DFT results

compound & case & method & remark & result \\
\hline
amorphous In-Ga-Zn oxide (In:Ga:Zn = 1:3:6) & Zn atom (bonded to 4 O; 3.12 Å from the defect) at an O vacancy (charge +2; the missing O was bonded to 1 Ga and 3 Zn; nearest metals Zn at 1.9 Å, Zn at 2.4 Å, Ga at 2.8 Å, Zn at 3.0 Å and Zn at 3.1 Å) & r2SCAN meta-GGA & not checked against measurements; a learned potential made the glass; without the cell's charged background, about 0.2 eV higher per unit of positive charge; with the core hole its sign may differ & initial-state Zn 1s core-level binding energy shift relative to the Zn average in the defect-free film 0.56 eV; initial-state contribution to the Zn 1s binding energy shift, referenced to the same atom with no defect present 0.53 eV \\
amorphous InGaZnO$_4$ & Zn atom (bonded to 4 O; 3.31 Å from the defect) at an O vacancy (charge +2; the missing O was bonded to 2 In and 2 Ga; nearest metals Ga at 2.2 Å, In at 2.3 Å, Ga at 2.3 Å, In at 2.7 Å and Zn at 3.0 Å) & r2SCAN meta-GGA & not checked against measurements; a learned potential made the glass; includes a lasting rearrangement of the glass; without the cell's charged background, about 0.2 eV higher per unit of positive charge; with the core hole its sign may differ & initial-state Zn 1s core-level binding energy shift relative to the Zn average in the defect-free film 0.56 eV; initial-state contribution to the Zn 1s binding energy shift, referenced to the same atom with no defect present 0.12 eV \\
amorphous oxide with a metal composition of In:Ga:Zn = 4:1:1 & Zn atom (bonded to 4 O and 1 H; to 5 O without the defect; 2.19 Å from the defect) at an O vacancy holding one H (charge +1; as H on metal; the missing O was bonded to 2 In, 1 Ga and 1 Zn; nearest metals Ga at 2.0 Å, Zn at 2.2 Å, In at 2.4 Å, In at 2.6 Å and In at 2.8 Å) & r2SCAN meta-GGA & not checked against measurements; a learned potential made the glass; without the cell's charged background, about 0.2 eV higher per unit of positive charge; with the core hole its sign may differ & initial-state Zn 1s core-level binding energy shift relative to the Zn average in the defect-free film 0.54 eV; initial-state contribution to the Zn 1s binding energy shift, referenced to the same atom with no defect present 0.47 eV \\
amorphous InZnO_x (In/Zn = 1/2) & Zn atom (bonded to 5 O; 2.45 Å from the defect) at interstitial H (charge -1; as a hydroxyl; nearest metals Zn at 2.4 Å, Zn at 2.5 Å, In at 2.6 Å, In at 2.6 Å and In at 2.8 Å) & r2SCAN meta-GGA & not checked against measurements; a learned potential made the glass; it may ionize in a larger cell; metals trap two of the electrons, and in HSE06 such forms are almost never as stable as charge +1; includes a lasting rearrangement of the glass; without the cell's charged background, about 0.2 eV higher per unit of positive charge; with the core hole its sign may differ & initial-state Zn 1s core-level binding energy shift relative to the Zn average in the defect-free film -0.26 eV; initial-state contribution to the Zn 1s binding energy shift, referenced to the same atom with no defect present 0.09 eV \\
amorphous oxide with a metal composition of In:Ga:Zn = 5:1:6 & Zn atom (bonded to 4 O; 3.13 Å from the defect) at an O vacancy (charge +2; the missing O was bonded to 3 In and 1 Zn; nearest metals In at 2.4 Å, In at 2.5 Å, Zn at 2.7 Å, In at 2.9 Å and Zn at 3.1 Å) & r2SCAN meta-GGA & not checked against measurements; a learned potential made the glass; without the cell's charged background, about 0.2 eV higher per unit of positive charge; with the core hole its sign may differ & initial-state Zn 1s core-level binding energy shift relative to the Zn average in the defect-free film -0.24 eV; initial-state contribution to the Zn 1s binding energy shift, referenced to the same atom with no defect present 0.01 eV \\
amorphous oxide with a metal composition of In:Ga:Zn = 4:2:3 & Zn atom (bonded to 4 O; to 5 O without the defect; 2.10 Å from the defect) at an O vacancy holding two H (charge +2; as one H on metal and a hydroxyl; the missing O was bonded to 3 In and 1 Zn; nearest metals In at 2.0 Å, Zn at 2.1 Å, In at 2.3 Å, In at 2.7 Å and Ga at 3.1 Å) & r2SCAN meta-GGA & not checked against measurements; a learned potential made the glass; without the cell's charged background, about 0.2 eV higher per unit of positive charge; with the core hole its sign may differ & initial-state Zn 1s core-level binding energy shift relative to the Zn average in the defect-free film 0.16 eV; initial-state contribution to the Zn 1s binding energy shift, referenced to the same atom with no defect present 0.69 eV \\
amorphous GaZnO_x (Ga/Zn = 1/2) & Zn atom (bonded to 4 O; 3.95 Å from the defect) at an O vacancy holding two H (charge 0; as two H on metals; the missing O was bonded to 1 Ga and 3 Zn; nearest metals Zn at 1.6 Å, Ga at 1.9 Å, Zn at 1.9 Å, Zn at 3.0 Å and Zn at 3.2 Å) & r2SCAN meta-GGA & not checked against measurements; a learned potential made the glass; with the core hole its sign may differ & initial-state Zn 1s core-level binding energy shift relative to the Zn average in the defect-free film -0.23 eV; initial-state contribution to the Zn 1s binding energy shift, referenced to the same atom with no defect present -0.06 eV \\
amorphous oxide with a metal composition of In:Ga:Zn = 2:1:3 & Zn atom (neighbours O at 1.89, 1.96 and 1.97 Å; H at 1.74 Å; nearest metal Zn at 2.96 Å; 1.74 Å from the defect) at an O vacancy holding one H (charge +1; as H on metal; the missing O was bonded to 2 In and 2 Zn; nearest metals In at 1.9 Å, Zn at 1.9 Å, In at 2.4 Å, Zn at 2.4 Å and Zn at 3.7 Å) & r2SCAN meta-GGA & not checked against measurements; a learned potential made the glass; without the cell's charged background, about 0.2 eV higher per unit of positive charge; with the core hole its sign may differ & initial-state Zn 1s core-level binding energy shift relative to the Zn average in the defect-free film 0.71 eV; initial-state contribution to the Zn 1s binding energy shift, referenced to the same atom with no defect present 0.59 eV \\
amorphous InZnO_x (In/Zn = 1/1) & Zn atom (neighbours O at 1.92, 1.95 and 2.06 Å; H at 1.73 Å; nearest metal Zn at 2.83 Å; 1.73 Å from the defect) at an O vacancy holding one H (charge +1; as H on metal; the missing O was bonded to 3 In and 1 Zn; nearest metals Zn at 2.0 Å, In at 2.2 Å, In at 2.2 Å, In at 2.7 Å and Zn at 3.3 Å) & r2SCAN meta-GGA & not checked against measurements; a learned potential made the glass; without the cell's charged background, about 0.2 eV higher per unit of positive charge; with the core hole its sign may differ & initial-state Zn 1s core-level binding energy shift relative to the Zn average in the defect-free film 0.70 eV; initial-state contribution to the Zn 1s binding energy shift, referenced to the same atom with no defect present 0.76 eV \\
amorphous oxide with a metal composition of In:Ga:Zn = 1:1:4 & Zn atom (bonded to 4 O; 3.21 Å from the defect) at an O vacancy holding two H (charge +2; as one H on metal and a hydroxyl; the missing O was bonded to 1 Ga and 2 Zn; nearest metals Ga at 1.8 Å, Zn at 1.9 Å, Zn at 2.9 Å, Ga at 3.3 Å and Zn at 3.4 Å) & r2SCAN meta-GGA & not checked against measurements; a learned potential made the glass; without the cell's charged background, about 0.2 eV higher per unit of positive charge; with the core hole its sign may differ & initial-state Zn 1s core-level binding energy shift relative to the Zn average in the defect-free film 0.17 eV; initial-state contribution to the Zn 1s binding energy shift, referenced to the same atom with no defect present -0.04 eV \\
amorphous InZnO_x (In/Zn = 2/1) & Zn atom (bonded to 4 O; 2.76 Å from the defect) (the higher in shift of 2 such) at an O vacancy holding two H (charge +2; as one H on metal and a hydroxyl; the missing O was bonded to 2 In and 2 Zn; nearest metals In at 2.0 Å, Zn at 2.1 Å, In at 2.7 Å, Zn at 3.3 Å and Zn at 3.4 Å) & r2SCAN meta-GGA & not checked against measurements; a learned potential made the glass; without the cell's charged background, about 0.2 eV higher per unit of positive charge; with the core hole its sign may differ & initial-state Zn 1s core-level binding energy shift relative to the Zn average in the defect-free film 0.32 eV; initial-state contribution to the Zn 1s binding energy shift, referenced to the same atom with no defect present 0.12 eV \\
amorphous oxide with a metal composition of In:Ga:Zn = 5:1:3 & Zn atom (with a share of the trapped electrons; neighbours O at 1.97, 2.02 and 2.04 Å; nearest metal Zn at 2.51 Å; 1.67 Å from the defect) at an O vacancy (charge 0; the missing O was bonded to 2 In and 2 Zn; nearest metals Zn at 1.7 Å, Zn at 1.8 Å, In at 2.4 Å, In at 2.7 Å and Zn at 2.7 Å) & r2SCAN meta-GGA & not checked against measurements; a learned potential made the glass; with the core hole its sign may differ & initial-state Zn 1s core-level binding energy shift relative to the Zn average in the defect-free film 0.86 eV; initial-state contribution to the Zn 1s binding energy shift, referenced to the same atom with no defect present 0.65 eV \\
amorphous InZnO_x (In/Zn = 1/3) & Zn atom (bonded to 4 O; 3.35 Å from the defect) (the lower in shift of 2 such) at an O vacancy holding one H (charge +1; as H on metal; the missing O was bonded to 4 Zn; nearest metals Zn at 1.7 Å, Zn at 2.0 Å, Zn at 2.4 Å, Zn at 2.6 Å and Zn at 3.4 Å) & r2SCAN meta-GGA & not checked against measurements; a learned potential made the glass; includes a lasting rearrangement of the glass; without the cell's charged background, about 0.2 eV higher per unit of positive charge; with the core hole its sign may differ & initial-state Zn 1s core-level binding energy shift relative to the Zn average in the defect-free film -0.37 eV; initial-state contribution to the Zn 1s binding energy shift, referenced to the same atom with no defect present -0.06 eV \\
amorphous oxide with a metal composition of In:Ga:Zn = 1:2:1 & Zn atom (bonded to 4 O; 3.05 Å from the defect) at an O vacancy holding one H (charge -1; as H on metal; the missing O was bonded to 3 Ga; nearest metals In at 1.6 Å, Zn at 1.7 Å, In at 2.6 Å, Ga at 2.7 Å and Zn at 3.9 Å) & r2SCAN meta-GGA & not checked against measurements; a learned potential made the glass; metals trap two of the electrons, and in HSE06 such forms are almost never as stable as charge +1; without the cell's charged background, about 0.2 eV higher per unit of positive charge; with the core hole its sign may differ & initial-state Zn 1s core-level binding energy shift relative to the Zn average in the defect-free film -0.37 eV; initial-state contribution to the Zn 1s binding energy shift, referenced to the same atom with no defect present -0.45 eV \\
amorphous GaZnO_x (Ga/Zn = 1/5) & Zn atom (bonded to 4 O; 2.86 Å from the defect) at an O vacancy holding two H (charge 0; as two H on metals; the missing O was bonded to 2 Ga and 1 Zn; nearest metals Ga at 1.7 Å, Zn at 1.9 Å, Ga at 2.9 Å, Zn at 3.4 Å and Zn at 3.6 Å) & r2SCAN meta-GGA & not checked against measurements; a learned potential made the glass; includes a lasting rearrangement of the glass; with the core hole its sign may differ & initial-state Zn 1s core-level binding energy shift relative to the Zn average in the defect-free film -0.21 eV; initial-state contribution to the Zn 1s binding energy shift, referenced to the same atom with no defect present -0.02 eV \\
amorphous oxide with a metal composition of In:Ga:Zn = 1:1:2 & Zn atom (bonded to 4 O; 3.75 Å from the defect) at interstitial H (charge -1; as a hydroxyl; nearest metals Zn at 2.5 Å, Zn at 2.6 Å, Ga at 2.9 Å, In at 3.4 Å and Ga at 3.5 Å) & r2SCAN meta-GGA & not checked against measurements; a learned potential made the glass; metals trap two of the electrons, and in HSE06 such forms are almost never as stable as charge +1; without the cell's charged background, about 0.2 eV higher per unit of positive charge; with the core hole its sign may differ & initial-state Zn 1s core-level binding energy shift relative to the Zn average in the defect-free film -0.16 eV; initial-state contribution to the Zn 1s binding energy shift, referenced to the same atom with no defect present -0.04 eV \\
amorphous GaZnO_x (Ga/Zn = 2/1) & Zn atom (bonded to 4 O; to 5 O without the defect; 3.13 Å from the defect) at an O vacancy holding one H (charge -1; as H on metal; the missing O was bonded to 2 Ga and 2 Zn; nearest metals Ga at 1.1 Å, Ga at 1.7 Å, Zn at 2.5 Å, Ga at 3.2 Å and Zn at 3.4 Å) & r2SCAN meta-GGA & not checked against measurements; a learned potential made the glass; metals trap two of the electrons, and in HSE06 such forms are almost never as stable as charge +1; includes a lasting rearrangement of the glass; without the cell's charged background, about 0.2 eV higher per unit of positive charge; with the core hole its sign may differ & initial-state Zn 1s core-level binding energy shift relative to the Zn average in the defect-free film -0.49 eV; initial-state contribution to the Zn 1s binding energy shift, referenced to the same atom with no defect present -0.07 eV \\
amorphous oxide with a metal composition of In:Ga:Zn = 10:1:1 & Zn atom (neighbours O at 2.01, 2.04, 2.05, 2.17 and 2.18 Å; nearest metal In at 2.98 Å), sample 2, generated by quenching, no defect introduced & r2SCAN meta-GGA & not checked against measurements; a learned potential made the glass & initial-state Zn 1s core-level binding energy shift relative to the Zn average in the defect-free film 0.10 eV \\
amorphous In-Ga-Zn oxide (In:Ga:Zn = 2:1:1) & Zn atom (bonded to 4 O; 3.96 Å from the defect) at an O vacancy (charge +2; the missing O was bonded to 4 In; nearest metals In at 2.1 Å, In at 2.2 Å, In at 2.6 Å, In at 2.9 Å and In at 3.5 Å) & r2SCAN meta-GGA & not checked against measurements; a learned potential made the glass; without the cell's charged background, about 0.2 eV higher per unit of positive charge; with the core hole its sign may differ & initial-state Zn 1s core-level binding energy shift relative to the Zn average in the defect-free film 0.11 eV; initial-state contribution to the Zn 1s binding energy shift, referenced to the same atom with no defect present 0.03 eV \\
amorphous oxide with a metal composition of In:Ga:Zn = 2:1:2 & Zn atom (bonded to 3 O; to 4 O without the defect; 3.72 Å from the defect) at interstitial H (charge -1; as a hydroxyl; nearest metals Zn at 2.3 Å, Zn at 2.4 Å, In at 2.5 Å, In at 2.7 Å and In at 3.3 Å) & r2SCAN meta-GGA & not checked against measurements; a learned potential made the glass; metals trap two of the electrons, and in HSE06 such forms are almost never as stable as charge +1; includes a lasting rearrangement of the glass; without the cell's charged background, about 0.2 eV higher per unit of positive charge; with the core hole its sign may differ & initial-state Zn 1s core-level binding energy shift relative to the Zn average in the defect-free film 0.71 eV; initial-state contribution to the Zn 1s binding energy shift, referenced to the same atom with no defect present 1.17 eV \\
amorphous oxide with a metal composition of In:Ga:Zn = 3:1:2 & Zn atom (bonded to 4 O; 3.86 Å from the defect) at interstitial H (charge +1; as a hydroxyl; nearest metals Zn at 2.2 Å, Ga at 2.5 Å, Ga at 2.8 Å, Zn at 2.8 Å and In at 3.0 Å) & r2SCAN meta-GGA & not checked against measurements; a learned potential made the glass; without the cell's charged background, about 0.2 eV higher per unit of positive charge; with the core hole its sign may differ & initial-state Zn 1s core-level binding energy shift relative to the Zn average in the defect-free film 0.16 eV; initial-state contribution to the Zn 1s binding energy shift, referenced to the same atom with no defect present -0.14 eV \\
amorphous oxide with a metal composition of In:Ga:Zn = 1:3:2 & Zn atom (bonded to 3 O and 1 H; to 4 O without the defect; 1.91 Å from the defect) at an O vacancy holding one H (charge +1; as H on metal; the missing O was bonded to 1 In, 1 Ga and 2 Zn; nearest metals Ga at 1.7 Å, Zn at 2.1 Å, Zn at 2.3 Å, In at 2.8 Å and Ga at 3.5 Å) & r2SCAN meta-GGA & not checked against measurements; a learned potential made the glass; without the cell's charged background, about 0.2 eV higher per unit of positive charge; with the core hole its sign may differ & initial-state Zn 1s core-level binding energy shift relative to the Zn average in the defect-free film 0.88 eV; initial-state contribution to the Zn 1s binding energy shift, referenced to the same atom with no defect present 1.11 eV \\
amorphous oxide with a metal composition of In:Ga:Zn = 3:1:1 & Zn atom (bonded to 5 O; 2.28 Å from the defect) at interstitial H (charge -1; as a hydroxyl; nearest metals Zn at 2.3 Å, Zn at 2.4 Å, Ga at 2.5 Å, Ga at 2.6 Å and In at 2.6 Å) & r2SCAN meta-GGA & not checked against measurements; a learned potential made the glass; it may ionize in a larger cell; metals trap two of the electrons, and in HSE06 such forms are almost never as stable as charge +1; without the cell's charged background, about 0.2 eV higher per unit of positive charge; with the core hole its sign may differ & initial-state Zn 1s core-level binding energy shift relative to the Zn average in the defect-free film 0.00 eV; initial-state contribution to the Zn 1s binding energy shift, referenced to the same atom with no defect present 0.28 eV \\
amorphous oxide with a metal composition of In:Ga:Zn = 3:2:1 & Zn atom (neighbours O at 1.86, 1.93 and 1.95 Å; nearest metal Ga at 2.91 Å; 2.83 Å from the defect) at an O vacancy (charge +2; the missing O was bonded to 2 In and 1 Zn; nearest metals In at 2.3 Å, In at 2.6 Å, Zn at 2.8 Å, Ga at 2.9 Å and Ga at 3.4 Å) & r2SCAN meta-GGA & not checked against measurements; a learned potential made the glass; without the cell's charged background, about 0.2 eV higher per unit of positive charge; with the core hole its sign may differ & initial-state Zn 1s core-level binding energy shift relative to the Zn average in the defect-free film 0.20 eV; initial-state contribution to the Zn 1s binding energy shift, referenced to the same atom with no defect present 0.82 eV \\
amorphous InZnO_x (In/Zn = 5/1) & Zn atom (bonded to 5 O; 2.87 Å from the defect) at an O vacancy holding one H (charge +1; as H on metal; the missing O was bonded to 4 In; nearest metals In at 2.2 Å, In at 2.3 Å, In at 2.5 Å, In at 2.7 Å and Zn at 2.9 Å) & r2SCAN meta-GGA & not checked against measurements; a learned potential made the glass; without the cell's charged background, about 0.2 eV higher per unit of positive charge; with the core hole its sign may differ & initial-state Zn 1s core-level binding energy shift relative to the Zn average in the defect-free film 0.24 eV; initial-state contribution to the Zn 1s binding energy shift, referenced to the same atom with no defect present 0.04 eV \\
amorphous GaZnO_x (Ga/Zn = 1/1) & Zn atom (bonded to 4 O; 3.82 Å from the defect) at an O vacancy holding one H (charge -1; as H on metal; the missing O was bonded to 2 Ga and 2 Zn; nearest metals Ga at 1.3 Å, Zn at 1.8 Å, Zn at 2.1 Å, Zn at 3.2 Å and Zn at 3.4 Å) & r2SCAN meta-GGA & not checked against measurements; a learned potential made the glass; metals trap two of the electrons, and in HSE06 such forms are almost never as stable as charge +1; without the cell's charged background, about 0.2 eV higher per unit of positive charge; with the core hole its sign may differ & initial-state Zn 1s core-level binding energy shift relative to the Zn average in the defect-free film -0.05 eV; initial-state contribution to the Zn 1s binding energy shift, referenced to the same atom with no defect present 0.07 eV \\